Simulation summary

α-quartz silica, aluminum-for-silicon substitution next to a fluorine-for-oxygen substitution, charge -1, spin 1/2, about C1 symmetry, nucleus: O with 1 Si at 1.57 Å and 1 Al at 1.72 Å, 3.76 Å from the atom with the most spin by DD-PBE0 on HSE06 geometries (remark: this charge is never the stable one) -> a_iso(¹⁷O) -6.05 MHz, electron–nuclear dipolar coupling constant T for ¹⁷O (A∥ = A_iso + 2T) -1.60 MHz, oxygen-17 quadrupole coupling constant (QCC) -3.97 MHz, net unpaired spin inside the atomic Voronoi polyhedron 0.013 electrons
HfO2 (Pca21), vacancy of O next to a vacancy of O, charge +1, spin 1/2, on the O site with 3 Hf at a mean 2.10 Å and the O site with 4 Hf at a mean 2.18 Å, about C1 symmetry, nucleus: O with 3 Hf at 2.05 to 2.16 Å, 2.11 Å from the atom with the most spin by PBEsol on HSE06 geometries (remark: the electron may be partly the host's own) -> a_iso(¹⁷O) -8.75 MHz, electron–nuclear dipolar coupling constant T for ¹⁷O (A∥ = A_iso + 2T) -2.73 MHz, oxygen-17 quadrupole coupling constant (QCC) 0.74 MHz, net unpaired spin inside the atomic Voronoi polyhedron 0.039 electrons